{"compound": "Mg2O2Cl2", "space_group": "P-3m1, no. 164", "method": "HSE06", "theoretical bandgap energy [eV]": 5.32}
{"compound": "W4V", "space_group": "I4/m, no. 87", "method": "r2SCAN", "E_f [eV/atom]": -0.08}
{"compound": "MgNaSiTeSe2", "space_group": "C2/m, no. 12", "method": "HSE06", "theoretical bandgap energy [eV]": 3.07}
{"compound": "Zn2Ru8Si6H", "space_group": "Pm, no. 6", "system": "no spin", "method": "r2SCAN", "ρ [g/cm3]": 9.01, "cohesive energy Ec [eV/atom]": 5.36, "DOS at EF [per eV per atom]": 0.228}
{"compound": "Cs8Fe8SnGe15O48", "space_group": "P1", "method": "r2SCAN+U", "E_f [eV/atom]": -1.90}
{"compound": "VTa3P4(001) slab", "space_group": "Pmm2, no. 25", "method": "r2SCAN", "surface formation energy [J/m2]": 2.38}
{"compound": "Mg2SeS(100) slab", "space_group": "Pnma, no. 62", "method": "r2SCAN", "surface formation energy [J/m2]": 0.43}
{"compound": "TlPt3MgSb", "space_group": "P6_3/mmc, no. 194", "method": "r2SCAN+rVV10", "magnetic moment [μB per atom]": 0.00}
{"compound": "Ca2YAu3", "space_group": "Cmmm", "method": "r2SCAN", "volume per atom [Å³/atom]": 23.3}
{"compound": "Sc4Ca3O9", "space_group": "C2/m, no. 12", "method": "DD-r2SCANH", "theoretical bandgap energy [eV]": 5.65}
{"compound": "CrLi2O4(3-1-21) slab", "space_group": "R-3, no. 148", "system": "no spin", "method": "r2SCAN+U", "surface formation energy [J/m2]": 0.45}
{"compound": "YCl2", "space_group": "P6_3/mmc, no. 194", "method": "r2SCAN+D4", "G [GPa]": 14, "elastic modulus [GPa]": 35}